Ti2CrCo [Fm-3m, no. 225] by GGA-PBEsol -> magnetic moment 0.14 Bohr magnetons per atom
Ag3Cu7 [P4/mmm, no. 123] by optPBE-vdW -> calculated Eg 0.00 eV
MgZrGe2O7 [C2, no. 5], neutral hydrogen interstitial, 33 atoms per supercell by GGA-PBEsol -> total spin magnetic moment of the cell 1 μ_B
Mg2Ag2In, (100) film, about 8 Å thick (on the ordered crystal's own axes), with Cu for the outermost Ag by r²SCAN (remark: doubtful) -> near-Fermi-level density of states (DOS, window half-width ≈ 0.2 eV) 0.356 states/eV per atom
Ti4Hf2Ir4Co2Al3Ga [Fmm2] by HSE -> calculated Eg 0.00 eV
Ga5Al2P4Sb3 [Cm, no. 8], neutral vacant phosphorus site (site 4 of 4), pure-element reservoirs, 42-atom supercell by GGA-PBEsol (remark: doubtful) -> energy of formation 2.44 eV
TiCu3(10-10) surface [P63/mmc, no. 194], 9.2 Å thick film by HISS (remark: doubtful: it includes the strain energy of another functional's geometry) -> E_surf 1.60 J/m²
K2TlCl3 [Immm, no. 71], neutral antisite potassium on the thallium sublattice, pure-element reservoirs, 30-atom supercell by GGA-PBEsol -> energy of formation -2.04 eV
BaPdAlSi2 [I-4m2] by GGA-PBEsol -> near-Fermi-level density of states (DOS, window half-width ≈ 0.4 eV) 0.280 states/eV per atom
ZnInAsSe(11-20) surface [R3m, no. 160], 4.2 Å thick film by r²SCAN -> ionisation energy 5.64 eV
In2AlTe4 [I-42m, no. 121] by r²SCAN-L (remark: doubtful: it relaxed to a cell whose proportions differ from the given one's by over 8%) -> cell volume per atom 36.7 Å³ per atom
MgScZr2 [Pmm2], neutral Zr vacancy (next to 2 Mg, 4 Sc and 6 Zr), 32-atom cell by LDA -> near-Fermi-level density of states (DOS, window half-width ≈ 0.4 eV) 1.234 states/eV per atom
TaAt4 [C2/m, no. 12], niobium on the tantalum site, 12.5% Nb doping by optB86b-vdW -> calculated HOMO-LUMO gap 0.111 eV
Ba2Ga3Sn [Pmm2], neutral Ba vacancy (next to 10 Ga and 2 Sn), 24-atom cell, from the pure elements by r²SCAN+SOC -> energy of formation 3.06 eV
BaMgAsH(11-20) surface [P3m1, no. 156], 6.8 Å thick film by HISS (remark: doubtful: it includes the strain energy of another functional's geometry) -> E_surf 0.77 J/m²
CaGa2Al2(100) surface [P4/nmm, no. 129], 8.6 Å thick film by r²SCAN -> vacuum work function 3.98 eV
Ba3Au8Sn3 [P-1, no. 2], arsenic on the tin site (5-fold site), on 1 of 6 sublattice sites by r²SCAN (remark: doubtful: the result may have an error that comes from the set-up or the analysis) -> average nearest-neighbor distance at the 5-coordinate dopant site 2.846 Å
Mg2Cr2O7 [C2/m, no. 12] by PET-OMat-S (machine-learned potential) -> Hill shear modulus 49.02 GPa, Young's modulus E in the Hill approximation 127.8 GPa, ν_VRH 0.303, longitudinal wave speed cL in a polycrystal 7.266 km s⁻¹, polycrystalline transverse sound velocity 3.862 km s⁻¹, Debye temperature ΘD from the average sound velocity 558.8 K
Ca3Ag2Zn7 [C2/m, no. 12] by r²SCAN -> near-Fermi-level density of states (DOS, window half-width ≈ 0.4 eV) 0.426 states/eV per atom
ordered In0.25Al0.75As0.5Sb0.5(11-20) surface [P3m1, no. 156], 6.4 Å thick film by GGA-PBEsol -> calculated minimum direct energy gap 0.577 eV
Sn4Ge4TeSSe6 [Pm] by HSE (remark: doubtful: the cell and its end members may not have kept one structure) -> Sn2Ge2SSe3–Sn2Ge2TeSe3 mixing energy (R3m endmembers as reference) 3.853 meV per atom
Ba2PN3 [P-1], (001) surface, 18.8 Å film by GGA-PBEsol -> electron affinity χ 1.61 eV
Rh3Ga2Al2 [R-3m] by r²SCAN -> unit-cell parameter a 4.186 Å, cell length c 20.32 Å
Ga2MnWO8 [Cmmm, no. 65] by MACE-MPA-0 (machine-learned potential) -> Hill shear modulus 84.98 GPa, Young's modulus E in the Hill approximation 217.4 GPa, ν_VRH 0.279, longitudinal wave speed cL in a polycrystal 6.505 km s⁻¹, polycrystalline transverse sound velocity 3.600 km s⁻¹, Debye temperature ΘD from the average sound velocity 542.1 K
NbAuAl(11-20) surface [P-6m2, no. 187], 13.1 Å thick film by MS-B86bl -> vacuum work function 4.50 eV
Pt5GaBi [P4/mmm, no. 123], antimony on the bismuth site, on 1 of 4 sublattice sites by N12 (remark: doubtful: it includes the strain energy of another functional's geometry) -> substitutional energy -0.89 eV
Mn2Cr3AlSe8 [R-3m], neutral Al-on-Cr antisite, 28-atom cell by GGA-PBEsol -> calculated HOMO-LUMO gap 0.044 eV
AgFeS2O8 [C2/m, no. 12], neutral native oxygen interstitial, 36 atoms per supercell by HSE (remark: not the ground state) -> calculated max. energy gap near EF 2.782 eV, calculated HOMO-LUMO gap 2.782 eV, total spin magnetic moment of the cell 15 μ_B, largest single-site spin moment (m_max) 4.205 μ_B
Ca3Cu3Zn8 [C2/m, no. 12], neutral vacant copper site (4-fold site), pure-element reservoirs, 28-atom supercell by optB88-vdW (remark: doubtful: it includes the strain energy of another functional's geometry) -> energy of formation 0.85 eV
Ag8In3(110) surface [C2/m, no. 12], 3.7 Å thick film by LDA (remark: doubtful: it includes the strain energy of another functional's geometry) -> E_surf 1.10 J/m²
SnP2O6F2 [P-3, no. 147], silicon on the phosphorus site, on 1 of 6 sublattice sites by rev-vdW-DF2 -> total spin magnetic moment of the cell 1 μ_B, largest single-site spin moment (m_max) 0.225 μ_B
Ag4Cu(110) surface [C2/c, no. 15], 8.7 Å thick film by EAM (force field) -> E_surf 1.14 J/m²